Calculated properties

1. hydroxylated α-cristobalite SiO2(101) with 4.9 single silanols per nm², reaction O-Sb(OEt)2* + Se(SiMe3)2 → O-Sb(OEt)(Se(SiMe3))* + SiMe3(OEt) (ligand swap with a co-reactant; following O-H* + Sb(OEt)3 → O-Sb(OEt)2* + EtOH; the grafted Sb is bonded to one O of the surface), cell cross-section 1.63 nm² parallel to the surface: ωB97M-V//r2SCAN+rVV10 (remark: not checked against measurements) adsorption energy before reaction (negative if bound) -0.82 eV, energy change on going from the separated reactants to the separated products -0.74 eV, energy of reaction from isolated reactants to adsorbed products, before any product desorbs -0.59 eV
2. ZrF4 in its bulk form (C2/c), etch reaction ZrF4(s) + 4 H2O(g) → Zr(OH)4(g) + 4 HF(g): HSE06-D3(BJ)//r2SCAN+rVV10 (remark: only r2SCAN+rVV10 has a lab check's verdict) net reaction energy per atom removed 4.52 eV
3. baddeleyite (ZrO2), Fe substituting for Zr (FeZr), orientation-averaged, defect charge -1, spin moment 5 μB, concentration 1·10²⁰ cm⁻³, neglecting scattering by free electrons and holes: r2SCAN + T-matrix and Boltzmann transport (remark: this method missed its lab check on dopants that give free carriers; the defect's scattering is probably a little low; leaves out scattering by the defect's spin or reorientation; the host's anharmonic force constants fit less well than usual) 300 K lattice thermal conductivity with phonon MFPs boundary-limited to 20 nm 4.73 W m⁻¹ K⁻¹, 300 K lattice thermal conductivity with phonon MFPs boundary-limited to 100 nm 6.63 W m⁻¹ K⁻¹, 300 K lattice thermal conductivity with phonon MFPs boundary-limited to 1000 nm 8.50 W m⁻¹ K⁻¹
4. monoclinic HfO2 (P2_1/c), Sr substituting for Hf adjacent to Cu at an interstitial site (Sr_{Hf}–Cu_{i}), most favourable atomic arrangement for each defect charge: DD-r2SCAN (remark: not checked against measurements) V_rel (q = 0) 21.0 Å3
5. a-In–Ga–Zn–O with cation ratio In:Ga:Zn = 3:1:1, mean spectrum of 64 random O atoms, undefected, smeared by 1 eV, with the energy correction that puts the ZnO peak at its measured position: r2SCAN with a full core hole (remark: not checked against measurements; a learned potential made the glass) O K-edge σ_abs at peak 1 of 2 0.94 Mb, σ_abs at O K-edge peak 2 of 2 0.75 Mb
6. hexagonal Y (P6_3/mmc), cleavage along the (0001) plane, cleaved between atomic layers spaced 2.85 Å apart: r2SCAN (remark: a lower, probably false magnetic state was set aside) rigid decohesion energy at an opening of 1.15 Å 0.720 J m⁻², rigid decohesion energy at an opening of 1.4 Å 0.927 J m⁻², rigid decohesion energy at an opening of 1.9 Å 1.302 J m⁻², rigid decohesion energy at an opening of 2.6 Å 1.696 J m⁻², rigid decohesion energy at an opening of 3.6 Å 2.028 J m⁻², decohesion energy for complete rigid separation 2.224 J m⁻²
7. reaction Ru(cymene)(chd)* → Ru(cyclo[CH2CHCHCHCHCH])(cymene)* + H* on Ru(10-15) precovered with 5.9 CO per nm², 1.69 nm² cell, chd: 1,3-cyclohexadiene, cymene: p-cymene: rev-vdW-DF2 (remark: this method missed its lab check on clean surfaces' barriers; the barrier may be too high, as the path starts above the reactants' lowest state; any barrier to entering the layer is left out) transition-state energy relative to the gas-phase reactant -3.89 eV
8. Cl-for-O substitution in amorphous In-Ga oxide with 1 In to every 2 Ga, at an O site originally bonded to Ga at 1.79 Å, Ga at 1.83 Å: r2SCAN (remark: a learned potential made the glass; not checked against measurements; one site in one model) Fermi level, counted upwards from the conduction band minimum, at which the ion takes two electrons and parts into a neutral O vacancy and a distant ion (charge +1) 0.00 eV
9. dissociation of adsorbed Si2H6 into adsorbed SiH3SiH2 and H on Cl-precovered Rh(211) (5.6 Cl atoms per nm²), 1.07 nm² of surface per periodic cell: harmonic transition-state theory on r2SCAN+rVV10//rev-vdW-DF2 (remark: the same calculation in rev-vdW-DF2 missed its lab check on clean surfaces' barriers; the saddle has no imaginary mode on a rigid slab; the saddle is mainly another motion than the bond's breaking; the slab's lower magnetic state isn't used) log10 of the reactive sticking probability at 300 °C, assuming no blocking by the layer -1.1
10. glassy In2O3, In atom (bonded to 5 O; to 6 O without the defect; 2.34 Å from the defect) at an O vacancy (charge +2; the missing O was bonded to 4 In; nearest metals In at 2.3 Å, In at 2.5 Å, In at 2.5 Å, In at 2.7 Å and In at 3.7 Å): r2SCAN (remark: such values missed their lab check, which had only other elements; a learned potential made the glass) nuclear quadrupole interaction constant C_Q(¹¹⁵In) -149 MHz, η (EFG) 0.35
11. TaN (Fm-3m), cleavage on the (110) plane, cut between atomic planes 1.55 Å apart, with Ta and N outermost on both sides: r2SCAN (remark: not checked against measurements; in r2SCAN the structure is unstable, or nearly so, even before it's strained; r2SCAN probably overstates the clean faces' magnetism; the slab has begun to turn into another phase) unrelaxed work of separation (both surfaces combined) 4.92 J m⁻², rigid W_sep per broken bond 1.05 eV
12. β-Si3N4(0001) with 6.0 × 10¹⁴ NH2/cm² and 6.0 × 10¹⁴ NH/cm², etch step (*N)2(*NH)Si(OH) + H2O(g) + H2O(g) → (*N)(*NH)Si(OH)2 + *NH + H2O(g) (H2O breaking the Si-N back bond (to *N), with a second H2O as the proton's relay), computational cell spanning 1.50 nm² in the surface plane: HSE06-D3(BJ)//r2SCAN+rVV10 with a ωB97M-V cluster correction (remark: not checked against measurements; a better way to the gas may need less) desorption energy of the gas-phase product 0.32 eV
13. a-In-Ga-O (cation ratio In:Ga = 3:1), Ga atom (bonded to 4 O at 1.80 to 1.88 Å), quenched structure 7, no defects: HSE06 on r2SCAN geometries (remark: such values missed their lab check; a learned potential made the glass) nuclear quadrupole coupling constant C_Q of ⁷¹Ga 18.5 MHz
14. SnSSe over ZrS2 (S, Sn and Se planes from the bottom up) under AbC AbC-to-AbC BcA sliding, stacking order: bottom → top, anions: uppercase, in-plane lattices: strained to match: rev-vdW-DF2 (remark: not checked against measurements) a-axis lattice constant 3.706 Å, change in electrostatic potential difference across the slab (vacuum above minus vacuum below) -6.1 mV, switchable out-of-plane polarization P_2D (half the absolute change in dipole per area) 0.027 pC/m
15. single Ag atom adsorbed at an A-type, square-microfaceted step of Os(0001): transition-state theory on PBEsol with r2SCAN+rVV10's prefactor (remark: the same calculation in r2SCAN+rVV10 missed its lab check on barriers) periphery-diffusion hopping rate per path along the foot of the step at 25 °C 380000 s⁻¹, periphery-diffusion hopping rate per path along the foot of the step at 100 °C 9.3e+06 s⁻¹, periphery-diffusion hopping rate per path along the foot of the step at 250 °C 3.6e+08 s⁻¹, periphery-diffusion hopping rate per path along the foot of the step at 400 °C 2.8e+09 s⁻¹
16. the transition state for diffusion of P into the Si-terminated TaSi2(10-12) surface, 1.0 P atoms/nm², between its most stable site on the surface and that up to 2.15 Å deep: rev-vdW-DF2 (remark: rough, as the saddle is mainly a motion of other atoms) lower frequency of the two P modes orthogonal to the reaction coordinate in a rigid host 266 cm-1, P vib. freq. (fixed host, higher of 2 modes ⊥ to path) 450 cm-1
17. transition state 2 of the aqueous-phase YF2(H2O)-OY(OH)2(H2O) + HF reaction (Y–O scission, cluster model of Y2O3), 3 further explicit waters, etchant at 1 mol/L, a path on which the metal first binds the new group; at this point: Y-O breaks: ωB97M-V/SMD//B3LYP-D4 WBI(Y–O_leaving) 0.07, intrinsic atomic orbital partial charge on the central yttrium atom 1.58 e, IAO charge on the leaving O -0.85 e
18. diamond-cubic Ge (Fd-3m), As on Ge's site next to a vacancy of Ge, at the measured lattice, charge 0, spin 1/2, about Cs symmetry, nucleus: Ge with 4 Ge at 2.44 to 2.47 Å, 4.19 Å from the atom with the most spin, mean of 2 alike: HSE06 (remark: probably depends on the cell's size; sensitive to the k-mesh) ∫(ρ↑ − ρ↓) dV over the atom's Voronoi cell 0.038 electrons, atomic s spin population ρs (PAW sphere) 0.002 electrons, p-projected spin magnetization within the atom's PAW sphere 0.022 electrons, d-projected spin magnetization within the atom's PAW sphere 0.001 electrons
19. amorphous Ga-Zn oxide (Ga:Zn = 1:1), Ga atom (bonded to 4 O at 1.79 to 1.87 Å), defect-free, quenched sample 8: HSE06 on r2SCAN geometries (remark: such values missed their lab check; a learned potential made the glass) nuclear quadrupole coupling constant C_Q of ⁷¹Ga 15.1 MHz
20. orthorhombic antipolar HfO2 (space group No. 61, Pbca) containing erbium on 6.25% of its cation sites and charge-balancing oxygen vacancies on 1.56% of its O sites, polar-phase (111) in-plane lattice, ε∥ = +2%, this phase in its lowest-energy epitaxial orientation, single quasirandom Hf30Er2O63 supercell: r2SCAN (remark: not checked against measurements) pseudocubic lattice parameter, shortest axis 5.099 Å, intermediate edge length of the pseudocubic cell 5.121 Å, longest pseudocubic lattice parameter 5.277 Å
21. Mo(100) + 20.2 H/nm² (adsorbed on the bare surface), removal of one surface atom as Mo(g), simulation cell with a 0.79 nm² cross-section parallel to the surface: rev-vdW-DF2//r2SCAN+rVV10 (remark: not checked against measurements; an upper bound; r2SCAN+rVV10's magnetism here may be an artefact) energy cost of removal at the easiest site found, with any ligands abstracted from the surface 7.68 eV
22. 3C-SiC:Be (F-43m, [Be] = 3.0×10²¹ cm⁻³, 6.25% of Si sites), neutral impurities periodically arranged on sites of -43m symmetry, undoped crystal's r2SCAN cell dimensions, no spin-orbit interaction: r2SCAN (remark: not checked against measurements; another form is close in energy, and other methods may prefer it) percentage contribution of beryllium to the conduction band minimum (CBM) 1.1 %, spin splitting at the bottom of the conduction band (E_minority − E_majority) 0.004 eV
23. amorphous Ga-Zn oxide (Ga:Zn = 2:1), Zn atom (bonded to 4 O at 1.88 to 2.14 Å), defect-free, quenched sample 6: HSE06 on r2SCAN geometries (remark: such values missed their lab check; a learned potential made the glass; the sign means little, as η is near 1) ⁶⁷Zn NQCC (C_Q) -28.0 MHz
24. EtCp adsorbed on Ni/Si-terminated NiSi(111) precovered with 1.3 (EtCp) per nm², 1.54 nm² cell: RPBE//rev-vdW-DF2 (remark: the same calculation in rev-vdW-DF2 missed its lab check on clean surfaces; the clean surface's cell may differ in width) shift in adsorption energy vs. the clean surface (positive if weaker) 0.14 eV
25. cubic MgZn3Se4 (P-43m), Sb substituting for Mg (SbMg), alloy with ordered site occupancies: r2SCAN unpaired electron number in the q = +3 state 0.0, unpaired electron number in the q = +2 state 1, unpaired electron number in the q = +1 state 0.0, unpaired electron number in the q = 0 state 1, unpaired electron number in the q = -1 state 0.0, Sb local moment for q = +2 (PAW sphere) 0.09 μB
26. a-In–Ga–Zn–O with cation ratio In:Ga:Zn = 2:1:2, Zn atom (bonded to 4 O; 3.80 Å from the defect) at an O vacancy with one H 2.2 Å away (charge -1; as H on metal; the missing O was bonded to 1 In and 3 Zn; the metals nearest to the vacant site are Zn at 1.5 Å, In at 1.9 Å, Zn at 2.4 Å, Zn at 2.5 Å and Zn at 3.7 Å): LAK on r2SCAN geometries (remark: such values missed their lab check; a learned potential made the glass; metals trap two of the electrons, and in HSE06 such forms are almost never as stable as charge +1) ⁶⁷Zn NQCC (C_Q) -17.0 MHz
27. oxygen vacancy in amorphous In–W–O (In:W = 5:1), 4 In in the first coordination shell of the O site, averaged over 6 sites: HSE06 (remark: a learned potential made the glass; not checked against measurements; the RPA puts such levels lower in energy; single trapped electrons weren't searched, and may be lower in hybrids; leaves out sites that trap nothing; at some sites another trap is over 1 eV lower) depth of the +2/0 charge-transition level below the conduction-band minimum, same site for both charge states 0.23 eV
28. bare anatase TiO2(101), surface O atom (bonded to 2 Ti, and to Al of the adsorbate; level with the adsorbate-free surface's top heavy atom) beside intact adsorbed AlCl3, coverage 0.86 per nm²: r2SCAN on r2SCAN+rVV10 geometries O Bader charge (ground state) -1.36 e, Bader charge on O in the core-hole state, including the charge of the hole -0.84 e
29. the reaction CoCp(CO)2* → CoCp(CO)* + CO* on Si-terminated CoSi2(111) precovered with 3.4 (Cp) per nm², 1.49 nm² cell: harmonic transition-state theory on RPBE//rev-vdW-DF2 (remark: the barrier may be far too high, as the path may not begin at the reactant's lowest pose; the layer rearranges into a higher form than its reference, and a lower one may exist; the search may have missed a lower arrangement of the layer; may be too fast, as any rise to the separated fragments isn't counted; the reactant is unbound in this method, so this means little) base-10 logarithm of the forward reaction rate constant in s⁻¹ at 200 °C -16.3, base-10 logarithm of the forward reaction rate constant in s⁻¹ at 300 °C -11.6, base-10 logarithm of the forward reaction rate constant in s⁻¹ at 400 °C -8.3
30. a-In-Ga-O (cation ratio In:Ga = 1:5), In atom (bonded to 5 O; 3.61 Å from the defect) at an O vacancy holding one H (charge -1; as H on metal; the missing O was bonded to 3 Ga; nearest metals Ga at 2.0 Å, Ga at 2.2 Å, Ga at 2.2 Å, Ga at 3.4 Å and In at 3.5 Å): HSE06 on r2SCAN geometries (remark: such values missed their lab check, which had only other elements; a learned potential made the glass; it may ionize in a larger cell; metals trap two of the electrons, and in HSE06 such forms are almost never as stable as charge +1) nuclear quadrupole interaction constant C_Q(¹¹⁵In) -303 MHz
31. C_O-H complex near the a-HfO2/a-InGa3Zn2O8 interface, distance from interface 2 into the amorphous InGa3Zn2O8: 6.8 Å: r2SCAN (remark: one site in one model; includes a wider rearrangement of the stack; an unsure charge correction; its depth differs with its charge; not checked against measurements) hydrogen binding energy (positive when bound, relative to the free atom) for a charge-conserving reaction at q = +4 2.39 eV
32. Si0.5Ge0.5(100)-(2×1), with one Cl on each dimer atom, etch step Cl(g) → Cl (on the site's own Si), with the surface's Ge-Si parted (the first reaction of Cl• near the Si-Si back bond of (*Ge)(*Si)SiCl2; once the site has reacted with 1 Cl2), simulation cell with a 1.22 nm² cross-section parallel to the surface: HSE06-D3(BJ)//r2SCAN+rVV10 (remark: this method missed its lab check on barriers; another bond may react more easily; includes the strain of a crowded layer; one random arrangement of the alloy; semilocal DFT tends to lower or remove radicals' barriers; the etchant has already bound at the start; the saddle may be that of another motion; without the halogen atom's spin-orbit coupling) energy of the TS referenced to the separated reactants -0.82 eV